Computed values

We ran DFT (r2SCAN) on orthorhombic BaY3Si4 (space group Pmmn, No. 59) and found that its net magnetic moment is 0.00 μB per atom.
When monoclinic Y4MgS7 (space group C2/m, No. 12) is calculated with DFT (r2SCAN), the net magnetic moment is 0.00 μB per atom.
When orthorhombic YMoO3 (space group Pnma, No. 62) is calculated with r2SCANh, the net magnetic moment is 0.00 μB per atom.
When Mg8Si7PoF48 (space group R-3) is calculated with hybrid DFT (HSE06), the net magnetic moment is 0.00 μB per atom.
We ran r2SCAN+rVV10 on Al3AsS3 (space group Cmc21) and found that its net magnetic moment is 0.00 μB per atom.
We ran DFT (r2SCAN) on orthorhombic Mn2PtB2 (space group Cmmm, No. 65) and found that its net magnetic moment is 0.00 μB per atom.
When triclinic MgAl3PTe4 (space group P1, No. 1) is calculated with DFT (r2SCAN), the net magnetic moment is 0.00 μB per atom.
We ran DFT (r2SCAN) on Sc3HfSn8 (space group C222) and found that its net magnetic moment is 0.00 μB per atom.
When Be4P2BrCl (space group I-42m) is calculated with r2SCAN+rVV10, the net magnetic moment is 0.00 μB per atom.
When BeSb2O6 (space group P42/mnm) is calculated with hybrid DFT (HSE06), the net magnetic moment is 0.00 μB per atom.
We ran DFT (r2SCAN) on Sr8O7(O2) (space group C2/c) and found that its net magnetic moment is 0.00 μB per atom.
We ran r2SCAN+rVV10 on Cs4Li3AlAs2Te2 (space group Pccm) and found that its net magnetic moment is 0.00 μB per atom.
When orthorhombic Pb5Sn5Se9S (space group Pmc21, No. 26) is calculated with vdW-DF3-opt2, the net magnetic moment is 0.00 μB per atom.
We ran r2SCAN+rVV10 on monoclinic SnCl4 (space group P21/c, No. 14) and found that its net magnetic moment is 0.00 μB per atom.
When rhombohedral Li3V4B10F2 (space group R-3m, No. 166) is calculated with DFT (PBEsol), the net magnetic moment is 0.00 μB per atom.
When monoclinic YbAl2O4 (space group P21, No. 4) is calculated with hybrid DFT (HSE06), the net magnetic moment is 0.00 μB per atom.
When triclinic Sr2PbHfSi2O10 (space group P-1, No. 2) is calculated with DFT (r2SCAN), the net magnetic moment is 0.00 μB per atom.
When orthorhombic CsIrPtSiAs (space group Imm2, No. 44) is calculated with DFT (PBEsol), the net magnetic moment is 0.00 μB per atom.
We ran HSE06+D3 on tetragonal Ga2SiTe (space group I-42d, No. 122) and found that its net magnetic moment is 0.00 μB per atom.
When perovskite LaWN3 is calculated with DFT (r2SCAN), the net magnetic moment is 0.00 μB per atom.
When monoclinic Al23Ge6RuO48 (space group Pm, No. 6) is calculated with DFT (r2SCAN) (remark: the magnetic order is undecided), the net magnetic moment is 0.06 μB per atom.
We ran r2SCAN+rVV10 on trigonal SbTe3 (space group P-3m1, No. 164) and found that its net magnetic moment is 0.00 μB per atom.
When tetragonal Rh4Zr3Te4 (space group I-42m, No. 121) is calculated with DFT (r2SCAN), the net magnetic moment is 0.00 μB per atom.
We ran DFT (r2SCAN) on K2BiCu4O8 (space group P2/c) (remark: the magnetic order is undecided) and found that its net magnetic moment is 0.07 μB per atom.